[the learned potential PET-MAD, at its own relaxed structure and not DFT's] TaGa2Ge2 in P-1: volume in a learned potential, at its own relaxed structure = 17.63 Å³ per atom, formation energy in a learned potential, at its own relaxed structures = 0.020 eV per atom, energy above rivals in a learned potential, at its own relaxed structures = 199 meV per atom
[r2SCAN] Sr2MoO5 in P21/c: density = 4.28 g/cm³, energy above competing phases = 70 meV/atom, cohesive energy = 5.69 eV/atom